Calculated properties

At the transition-state theory on rev-vdW-DF2//r2SCAN+rVV10 level, the reaction Hf(NMe2)4 → Hf(NMe2)3* + NMe2* (Hf(NMe2)4 = tetrakis(dimethylamido)hafnium) at a full inhibitor layer of 1-hexene (bound by BuCHCH2 → C6H11* + ½ H2; 3.4 per nm²), less one molecule per cell, on bare W(110) (1.48 nm² cell, gas at 10 Pa) (remark: not checked against measurements; the product can fall back, so it assumes a further step that takes 1 s; with estimated vibrations) shows a log10 of the net rate per site in s⁻¹ at 150 °C, ignoring competing reactions of -29.6, a log10 of the net rate per site in s⁻¹ at 250 °C, ignoring competing reactions of -27.7 and a log10 of the net rate per site in s⁻¹ at 350 °C, ignoring competing reactions of -26.4.
According to transition-state theory on r2SCAN+rVV10, the reaction Ru(dmbd)(CO)2* + H2 → RuH(CO)2(dmbd·H)* on amorphous HfO2 with 6.7 OH per nm², carrying the product of Ru(dmbd)(CO)3 → Ru(dmbd)(CO)2* + CO (1.19 nm² cell, gas at 10 Pa) (remark: not checked against measurements; one patch of a glass that a learned potential made; the precursor's own reaction is doubtful) has a log10 of the net rate per site in s⁻¹ at 150 °C, ignoring competing reactions of -15.3, a log10 of the net rate per site in s⁻¹ at 250 °C, ignoring competing reactions of -11.9, a log10 of the net rate per site in s⁻¹ at 350 °C, ignoring competing reactions of -9.6 and a log10 of the net rate per site in s⁻¹ at 450 °C, ignoring competing reactions of -8.1.
At the optB88-vdW//r2SCAN+rVV10 level, bis(hexafluoroacetylacetonato)copper adsorbed on a full inhibitor layer of (dimethylamino)trimethylsilane (bound by SiMe3(NMe2) + H* → SiC3H9* + C2H7N; 2.8 per nm²) on amorphous SiO$_2$ surface with an OH density of 4.1 nm⁻² (1.45 nm² surface unit cell) (remark: not checked against measurements; crowded by its periodic images; one patch of a glass that a learned potential made; the slab has a lower form) shows a molecular E$_{ads}$, negative for exothermic adsorption of -1.16 eV.
According to r2SCAN+rVV10, tricarbonyl(trimethylenemethane)ruthenium adsorbed on a full inhibitor layer of butanethiol (bound by BuSH + OH* → C4H9S* + H2O; 5.7 per nm²) on OH-covered wurtzite CoO(0001) (5.7 bridging OH/nm²) as a model for the native oxide on Co (1.40 nm² surface unit cell) (remark: not checked against measurements) has a molecular E$_{ads}$, negative for exothermic adsorption of -0.38 eV.
At the transition-state theory on rev-vdW-DF2//r2SCAN+rVV10 level, the reaction Mo(CO)6 → Mo(CO)5* + CO* (and then CO leaves to the gas) on half-monolayer Cl adsorbed in the fourfold hollows of Cu(100) (c(2×2) overlayer) (1.01 nm² supercell, gas pressure 10 Pa) (remark: this method missed its lab check on sticking probabilities) shows an Arrhenius activation energy E$_a$ with the adsorbed state as initial state, T = 250 °C of 1.46 eV, a log10 of the rate constant from the adsorbed state in s⁻¹ at 250 °C of -0.7, a common logarithm of the rate coefficient for the reverse process (per second) at 250 °C of 6.2 and a lg of the reactive collision probability at the surface at 250 °C of -15.2.
At the transition-state theory on r2SCAN+rVV10 level, bis(ethylcyclopentadienyl)ruthenium adsorbed on a full inhibitor layer of CF3C2H4SH (bound by CF3C2H4SH → C3H4SF3* + ½ H2; 5.6 per nm²) on TiN (100), bare (1.78 nm² surface unit cell) (remark: not checked against measurements; with estimated vibrations) shows an Arrhenius desorption activation energy of the intact molecule at 250 °C of 0.58 eV, a log10 A (s⁻¹), molecular desorption, 250 °C of 18.2, a common logarithm of k$_{des}$ in s⁻¹ for the molecularly adsorbed species leaving intact at 150 °C of 11.3 and a common logarithm of k$_{des}$ in s⁻¹ for the molecularly adsorbed species leaving intact at 250 °C of 12.7.
According to transition-state theory on HSE06-D3(BJ)//r2SCAN+rVV10, the reaction O-[C6H11]* + MoCl5 → O-MoCl4* + [C6H11]Cl at a full inhibitor layer of 3-hexyne (bound by hexyne + H* → C6H11*; 2.7 per nm²), less one molecule per cell, on a-WO$_3$ with 4.1 OH/nm² (W native oxide model) (1.46 nm² supercell, gas pressure 10 Pa) (remark: not checked against measurements; a higher saddle may lie on the way; from a constrained structure, not a true saddle; its electronic state is in doubt; may be too low, as electrons probably enter the slab's coarsely sampled conduction band; one patch of a glass that a learned potential made; with estimated vibrations) has a log10 of the rate constant from the adsorbed state in s⁻¹ at 400 °C of -13.4.
At the optB88-vdW//r2SCAN+rVV10 level, the reaction [C4H9S]* + MoCl5 → Cl* + [C4H9S]MoCl4 at a full inhibitor layer of butanethiol (bound by BuSH → C4H9S* + ½ H2; 7.0 per nm²), less one molecule per cell, on Rh(111) (clean surface) (0.99 nm² surface unit cell) (remark: not checked against measurements; its electronic state is in doubt; r2SCAN+rVV10's magnetism here may be an artefact; the reference layer relaxed to a lower form) shows a ΔE, separated reactants → separated products of 0.81 eV.
According to transition-state theory on rev-vdW-DF2//r2SCAN+rVV10, H2 adsorbed on amorphous Si3N4 with 4.3 NH2 and 4.3 NH per nm², carrying the product of CoCp(CO)2 → Co(C5H5)(CO)* + CO (1.16 nm² supercell, gas pressure 10 Pa) (remark: not checked against measurements; one patch of a glass that a learned potential made; the precursor's own reaction is doubtful; the slab has a lower form) has a common logarithm of the fraction of sites occupied by the intact molecule at equilibrium at 250 °C, disregarding reactions of -8.2.
According to rev-vdW-DF2//r2SCAN+rVV10, the reaction HfCp(OMe)3 → C8H13HfO3* + H* (by C-H scission, with the H going to the surface's N; HfCp(OMe)3 = (cyclopentadienyl)trimethoxohafnium) on bare cubic TaN(100), distorted (1.54 nm² cell) (remark: not checked against measurements; a structure isn't fully relaxed; its electronic state is in doubt; the ideal slab's distortion is peculiar to this cell) has an energy of the adsorbed products relative to the separated reactants, with surface annealing of -3.26 eV.
According to transition-state theory on rev-vdW-DF2//r2SCAN+rVV10, bis(cyclopentadienyl)ruthenium adsorbed on a full inhibitor layer of ethanol (bound by EtOH → C2H5O* + ½ H2; 5.7 per nm²) on Ru(0001) (clean surface) (1.57 nm² surface unit cell) (remark: not checked against measurements; with estimated vibrations) has an Arrhenius desorption activation energy of the intact molecule at 250 °C of 0.34 eV, a common logarithm of k$_{des}$ in s⁻¹ for the molecularly adsorbed species leaving intact at 150 °C of 12.2 and a common logarithm of k$_{des}$ in s⁻¹ for the molecularly adsorbed species leaving intact at 250 °C of 13.0.
According to optB88-vdW//r2SCAN+rVV10, the reaction MoO2Cl2 → MoOCl2* + O* at a full inhibitor layer of (dimethylamino)dimethyl(octyl)silane (bound by SiMe2(nOct)(NMe2) → SiC12H28N* + ½ H2; 2.6 per nm²) on Mo(110) (clean surface) (1.54 nm² surface unit cell) (remark: not checked against measurements; other bonds change too) has an adsorbed-product state energy with respect to the isolated reactants of -3.43 eV.
At the r2SCAN+rVV10 level, the reaction C4H9S* → C4H8 + SH* at a full inhibitor layer of butanethiol (bound by BuSH → C4H9S* + ½ H2; 5.7 per nm²) on Ir(111) (clean surface) (1.59 nm² surface unit cell) (remark: this method missed its lab check on layers' densities and losses) shows an E$_{rxn}$, adsorbed final state of 0.92 eV, a ΔE$_r$ (gaseous product desorbed) of 1.39 eV and a ΔE$_{des}$ (gaseous product) of 0.47 eV.
According to rev-vdW-DF2//r2SCAN+rVV10, the reaction MoO2Cl2 → MoO2Cl* + Cl* at a full inhibitor layer of (dimethylamino)trimethylsilane (bound by SiMe3(NMe2) → SiC5H14N* + ½ H2; 2.0 per nm²), less one molecule per cell, on bare (001) surface of tetragonal β-Mo$_2$N-type W$_2$N (1.46 nm² surface unit cell) (remark: not checked against measurements; its electronic state is in doubt; the slab has a lower form) has a transition-state level, with the zero of energy at the separated reactants of -4.38 eV, a transition-state energy relative to the adsorbed state of 0.77 eV, a shift of the transition-state energy by the inhibitor, inhibited less uninhibited surface, each at its best site of 1.21 eV and an adsorbed-product state energy with respect to the isolated reactants of -5.31 eV.
According to HSE06-D3(BJ)//r2SCAN+rVV10, the reaction Ru(PhEt)* + H2 → RuH(PhEt·H)* on amorphous MoO3 with 4.1 OH per nm² (a model of molybdenum's native oxide), carrying the product of Ru(PhEt)(Et-chd) → Ru(PhEt)* + Et-chd (1.46 nm² surface unit cell) (remark: not checked against measurements; a lower path may exist; an approximate top, which may be no true saddle; one patch of a glass that a learned potential made; the precursor's own reaction is doubtful) has a transition-state level, with the zero of energy at the separated reactants of 0.72 eV.